First-principles data

crystal	case	theory	remark	result
amorphous gallium zinc oxide with an atomic Ga:Zn ratio of 1:1	Ga atom (neighbours O at 1.82, 1.83, 1.85 and 1.88 Å; nearest metal Zn at 2.83 Å), pristine, quenched model 7	HSE06 ΔSCF on r2SCAN geometries	not checked against measurements; a learned potential made the glass	Ga 2p core-level binding energy shift relative to the Ga average in the defect-free film 0.03 eV
EtSH adsorbed on bare Si(111), with adatoms and rest atoms (2×2)	coverage 0.65 per nm², intact	r2SCAN+rVV10	at best metastable, as a reacted form is lower in r2SCAN+rVV10	closest bonding distance of adsorbate S to surface Si 2.49 Å; largest S-C bond length change, adsorbed minus free molecule 0.014 Å
fluorite calcium fluoride	V_F–H_i complex, charge 0, Td symmetry, local vibrational mode: the only one, 3-fold degenerate	RPBE at r2SCAN's lattice	the H fills the vacancy	harmonic wavenumber 964 cm-1
reaction BCl2(NC4H8)(g) → BCl2(g) + NC4H8(g)	ligand: pyrrolidino	B2GP-PLYP-D3(BJ)//ωB97X-D3(BJ)	not checked against measurements	BDE(0 K) 5.39 eV